Calculated properties

With DFT (r2SCAN), we obtain for wurtzite cadmium(II) sulfide a phononic thermal conductivity κph parallel to the crystallographic a axis at room temperature from the BTE at the r2SCAN level of 12.73 W/(m·K), a phonon thermal conductivity along b at room temperature from r²SCAN Boltzmann transport calculations of 12.73 W/(m·K), a lattice thermal conductivity κL in the c direction at room temperature from the phonon BTE with the r2SCAN functional of 14.08 W/(m·K), a thermal-conductivity-weighted median phonon mean free path at room temperature from r2SCAN BTE calculations of 129.5 nm, a directionally averaged lattice thermal conductivity κl at room temperature for a monoisotopic composition (Peierls–Boltzmann equation, r2SCAN) of 13.75 W/(m·K) and a relative weight of four-phonon processes in the scattering of heat-conducting phonons at room temperature (r2SCAN Boltzmann transport) of 34.3 %. In experiments on it, the thermal conductivity is 14 W/(m K) (greenockite, in the basal plane) and the thermal conductivity is 16 W/(m K) (greenockite, along c).
With DFT (r2SCAN), we obtain for YHS (P-6m2, #187) a phononic thermal conductivity κph parallel to the crystallographic a axis at room temperature from the BTE at the r2SCAN level of 31.08 W/(m·K), a phonon thermal conductivity along b at room temperature from r²SCAN Boltzmann transport calculations of 31.08 W/(m·K), a lattice thermal conductivity κL in the c direction at room temperature from the phonon BTE with the r2SCAN functional of 23.96 W/(m·K), a thermal-conductivity-weighted median phonon mean free path at room temperature from r2SCAN BTE calculations of 64.7 nm, a directionally averaged lattice thermal conductivity κl at room temperature for a monoisotopic composition (Peierls–Boltzmann equation, r2SCAN) of 29.02 W/(m·K) and a relative weight of four-phonon processes in the scattering of heat-conducting phonons at room temperature (r2SCAN Boltzmann transport) of 7.0 %.
Calculations on HgZn2Te3 (Cc, #9) with DFT (r2SCAN) yield a phononic thermal conductivity κph parallel to the crystallographic a axis at room temperature from the BTE at the r2SCAN level of 1.84 W/(m·K), a phonon thermal conductivity along b at room temperature from r²SCAN Boltzmann transport calculations of 1.62 W/(m·K), a lattice thermal conductivity κL in the c direction at room temperature from the phonon BTE with the r2SCAN functional of 1.86 W/(m·K), a thermal-conductivity-weighted median phonon mean free path at room temperature from r2SCAN BTE calculations of 116.3 nm, a directionally averaged lattice thermal conductivity κl at room temperature for a monoisotopic composition (Peierls–Boltzmann equation, r2SCAN) of 1.80 W/(m·K) and a relative weight of four-phonon processes in the scattering of heat-conducting phonons at room temperature (r2SCAN Boltzmann transport) of 21.7 %.
With r²SCAN+rVV10, we obtain for MgBe2Se3 (Cc, #9) a phononic thermal conductivity κph parallel to the crystallographic a axis at room temperature from the BTE at the r2SCAN level of 20.19 W/(m·K), a phonon thermal conductivity along b at room temperature from r²SCAN Boltzmann transport calculations of 18.97 W/(m·K), a lattice thermal conductivity κL in the c direction at room temperature from the phonon BTE with the r2SCAN functional of 19.54 W/(m·K), a thermal-conductivity-weighted median phonon mean free path at room temperature from r2SCAN BTE calculations of 150.6 nm, a directionally averaged lattice thermal conductivity κl at room temperature for a monoisotopic composition (Peierls–Boltzmann equation, r2SCAN) of 21.75 W/(m·K) and a relative weight of four-phonon processes in the scattering of heat-conducting phonons at room temperature (r2SCAN Boltzmann transport) of 7.0 %.
Calculations on Cd2Sn2AsP3 (C2) with r²SCAN+rVV10 yield a phononic thermal conductivity κph parallel to the crystallographic a axis at room temperature from the BTE at the r2SCAN level of 12.41 W/(m·K), a phonon thermal conductivity along b at room temperature from r²SCAN Boltzmann transport calculations of 11.12 W/(m·K), a lattice thermal conductivity κL in the c direction at room temperature from the phonon BTE with the r2SCAN functional of 12.29 W/(m·K), a thermal-conductivity-weighted median phonon mean free path at room temperature from r2SCAN BTE calculations of 328.6 nm, a directionally averaged lattice thermal conductivity κl at room temperature for a monoisotopic composition (Peierls–Boltzmann equation, r2SCAN) of 12.31 W/(m·K) and a 4ph share of heat-carrying phonon scattering at room temperature in vdW-corrected r2SCAN of 17.3 %.
With r²SCAN+rVV10, we obtain for MgCd3Se4 (P-43m) a phononic thermal conductivity κph parallel to the crystallographic a axis at room temperature from the BTE at the r2SCAN level of 4.73 W/(m·K), a phonon thermal conductivity along b at room temperature from r²SCAN Boltzmann transport calculations of 4.73 W/(m·K), a lattice thermal conductivity κL in the c direction at room temperature from the phonon BTE with the r2SCAN functional of 4.73 W/(m·K), a thermal-conductivity-weighted median phonon mean free path at room temperature from r2SCAN BTE calculations of 100.6 nm, a directionally averaged lattice thermal conductivity κl at room temperature for a monoisotopic composition (Peierls–Boltzmann equation, r2SCAN) of 4.80 W/(m·K) and a relative weight of four-phonon processes in the scattering of heat-conducting phonons at room temperature (r2SCAN Boltzmann transport) of 25.5 %.
With DFT (r2SCAN), we obtain for germanium diselenide (Fdd2, #43) a phononic thermal conductivity κph parallel to the crystallographic a axis at room temperature from the BTE at the r2SCAN level of 0.56 W/(m·K), a phonon thermal conductivity along b at room temperature from r²SCAN Boltzmann transport calculations of 0.46 W/(m·K), a lattice thermal conductivity κL in the c direction at room temperature from the phonon BTE with the r2SCAN functional of 0.25 W/(m·K), a thermal-conductivity-weighted median phonon mean free path at room temperature from r2SCAN BTE calculations of 3.8 nm, a directionally averaged lattice thermal conductivity κl at room temperature for a monoisotopic composition (Peierls–Boltzmann equation, r2SCAN) of 0.43 W/(m·K) and a relative weight of four-phonon processes in the scattering of heat-conducting phonons at room temperature (r2SCAN Boltzmann transport) of 31.0 %.
Calculations on ordered CdSe0.8S0.2 (Imm2, #44) with r²SCAN+rVV10 yield a phononic thermal conductivity κph parallel to the crystallographic a axis at room temperature from the BTE at the r2SCAN level of 4.97 W/(m·K), a phonon thermal conductivity along b at room temperature from r²SCAN Boltzmann transport calculations of 4.12 W/(m·K), a lattice thermal conductivity κL in the c direction at room temperature from the phonon BTE with the r2SCAN functional of 5.29 W/(m·K), a thermal-conductivity-weighted median phonon mean free path at room temperature from r2SCAN BTE calculations of 125.9 nm, a directionally averaged lattice thermal conductivity κl at room temperature for a monoisotopic composition (Peierls–Boltzmann equation, r2SCAN) of 4.86 W/(m·K) and a relative weight of four-phonon processes in the scattering of heat-conducting phonons at room temperature (r2SCAN Boltzmann transport) of 41.5 %.